Q: What does r2SCAN give for Nd$_2$Ir$_2$O$_7$ (neodymium iridate) (Fd$\bar{3}$m, cubic)?
A: The calculated density is 9.30 g cm⁻³, the formation energy ΔE$_{cp}$ relative to the most competing phases is -1 meV per atom and the DOS at E$_F$ is 0.28 per eV per atom.

Task: estimate the r2SCAN result for Ti$_4$N (C2/m, monoclinic).
Answer: calculated density 4.71 g cm⁻³, formation energy ΔE$_{cp}$ relative to the most competing phases 14 meV per atom, cohesive energy per atom 5.57 eV atom⁻¹ and DOS at E$_F$ 0.48 per eV per atom

Q: What does r2SCAN give for Zr$_3$Ni$_4$Si$_4$ (Immm, orthorhombic)?
A: The calculated density is 6.62 g cm⁻³, the formation energy ΔE$_{cp}$ relative to the most competing phases is -19 meV per atom, the cohesive energy per atom is 5.85 eV atom⁻¹ and the DOS at E$_F$ is 0.20 per eV per atom.

Task: estimate the r2SCAN result for SrWN$_3$ (C2/c, monoclinic).
Answer: calculated density 6.42 g cm⁻³, formation energy ΔE$_{cp}$ relative to the most competing phases 119 meV per atom and cohesive energy per atom 5.58 eV atom⁻¹

Task: estimate the r2SCAN result for Ti6Co7 (R-3m).
Answer: calculated density 6.83 g cm⁻³, formation energy ΔE$_{cp}$ relative to the most competing phases 152 meV per atom, cohesive energy per atom 4.93 eV atom⁻¹ and DOS at E$_F$ 0.85 per eV per atom

Q: What does r2SCAN+U give for LiLa2FeO6 (R-3)?
A: The calculated density is 6.43 g cm⁻³ and the formation energy ΔE$_{cp}$ relative to the most competing phases is -28 meV per atom.

Task: estimate the r2SCAN+rVV10 result for Ga$_4$Sb$_3$As (I$\bar{4}$2m, tetragonal).
Answer: calculated density 5.56 g cm⁻³, formation energy ΔE$_{cp}$ relative to the most competing phases 15 meV per atom and cohesive energy per atom 3.20 eV atom⁻¹

Q: What does r2SCAN give for Y2Co2Al (Immm)?
A: The calculated density is 5.60 g cm⁻³, the formation energy ΔE$_{cp}$ relative to the most competing phases is 9 meV per atom, the cohesive energy per atom is 4.53 eV atom⁻¹ and the DOS at E$_F$ is 0.42 per eV per atom.

Q: What does r2SCAN give for Y6Te5S (C2/m)?
A: The calculated density is 5.92 g cm⁻³, the formation energy ΔE$_{cp}$ relative to the most competing phases is 18 meV per atom, the cohesive energy per atom is 4.92 eV atom⁻¹ and the DOS at E$_F$ is 0.15 per eV per atom.

Task: estimate the r2SCAN result for KZn4P3 (R-3m).
Answer: calculated density 4.10 g cm⁻³, formation energy ΔE$_{cp}$ relative to the most competing phases -8 meV per atom and cohesive energy per atom 2.52 eV atom⁻¹

Task: estimate the r2SCAN result for Y$_3$CoRh (P2$_1$/m, monoclinic).
Answer: calculated density 6.13 g cm⁻³, formation energy ΔE$_{cp}$ relative to the most competing phases 40 meV per atom, cohesive energy per atom 4.91 eV atom⁻¹ and DOS at E$_F$ 0.68 per eV per atom

Task: estimate the r2SCAN+rVV10 result for CdSiAsP (I2$_1$2$_1$2$_1$, orthorhombic).
Answer: calculated density 4.59 g cm⁻³, formation energy ΔE$_{cp}$ relative to the most competing phases 6 meV per atom and cohesive energy per atom 3.42 eV atom⁻¹

Task: estimate the r2SCAN result for MnCu4 (I4/m).
Answer: calculated density 8.53 g cm⁻³, formation energy ΔE$_{cp}$ relative to the most competing phases -1 meV per atom, cohesive energy per atom 3.80 eV atom⁻¹ and DOS at E$_F$ 0.31 per eV per atom

Task: estimate the r2SCAN+rVV10 result for Rb2LiDyBr6 (Fm-3m).
Answer: calculated density 4.27 g cm⁻³ and formation energy ΔE$_{cp}$ relative to the most competing phases 11 meV per atom

Task: estimate the LDA result for ZrGe (zirconium monogermanide) (Pnma, orthorhombic).
Answer: calculated density 7.60 g cm⁻³, formation energy ΔE$_{cp}$ relative to the most competing phases -30 meV per atom and DOS at E$_F$ 0.18 per eV per atom

Q: What does r2SCAN+rVV10 give for Ca$_2$ScPt$_7$As$_3$ (I$\bar{4}$m2, tetragonal)?
A: The calculated density is 12.13 g cm⁻³, the formation energy ΔE$_{cp}$ relative to the most competing phases is -15 meV per atom, the cohesive energy per atom is 5.66 eV atom⁻¹ and the DOS at E$_F$ is 0.30 per eV per atom.

Task: estimate the r2SCAN result for Th$_2$SbN$_2$ (I4/mmm, tetragonal).
Answer: calculated density 8.94 g cm⁻³, formation energy ΔE$_{cp}$ relative to the most competing phases -28 meV per atom, cohesive energy per atom 6.55 eV atom⁻¹ and DOS at E$_F$ 0.18 per eV per atom
Experimentally, it has a density of 9.17 g/cm³ ((Na0.25Bi0.75)2O2Cl type, X-ray density).

Task: estimate the r2SCAN result for Gd$_2$PdAl$_3$ (P6$_3$/mmc, hexagonal).
Answer: calculated density 7.02 g cm⁻³, formation energy ΔE$_{cp}$ relative to the most competing phases 7 meV per atom, cohesive energy per atom 4.53 eV atom⁻¹ and DOS at E$_F$ 0.65 per eV per atom

Q: What does r2SCAN give for Tb11Ni4In9 (Cmmm)?
A: The calculated density is 8.83 g cm⁻³, the formation energy ΔE$_{cp}$ relative to the most competing phases is -7 meV per atom and the DOS at E$_F$ is 0.50 per eV per atom.

Task: estimate the r2SCAN result for ZnAl$_2$GeN$_4$ (I$\bar{4}$2m, tetragonal).
Answer: calculated density 4.74 g cm⁻³, formation energy ΔE$_{cp}$ relative to the most competing phases 9 meV per atom and cohesive energy per atom 4.94 eV atom⁻¹

Task: estimate the r2SCAN result for CuIn$_5$S$_8$ thiospinel.
Answer: calculated density 4.81 g cm⁻³, formation energy ΔE$_{cp}$ relative to the most competing phases -7 meV per atom and cohesive energy per atom 3.56 eV atom⁻¹
When Cu0.5In2.5S4 (alloy, spinel, Fd-3m) is measured, the density is 4.85 g/cm³ (X-ray density).

Task: estimate the PBEsol result for V$_3$S$_4$ (trivanadium tetrasulfide) (P6$_3$/m, hexagonal).
Answer: calculated density 4.20 g cm⁻³, formation energy ΔE$_{cp}$ relative to the most competing phases -18 meV per atom and DOS at E$_F$ 0.51 per eV per atom

Q: What does r2SCAN give for YNi3Ge2 (C2/m)?
A: The calculated density is 7.69 g cm⁻³, the formation energy ΔE$_{cp}$ relative to the most competing phases is -11 meV per atom, the cohesive energy per atom is 4.92 eV atom⁻¹ and the DOS at E$_F$ is 0.49 per eV per atom.

Q: What does r2SCAN give for Zr$_2$Nb$_3$Re (R$\bar{3}$m, rhombohedral)?
A: The calculated density is 9.22 g cm⁻³, the formation energy ΔE$_{cp}$ relative to the most competing phases is 1 meV per atom, the cohesive energy per atom is 6.53 eV atom⁻¹ and the DOS at E$_F$ is 1.04 per eV per atom.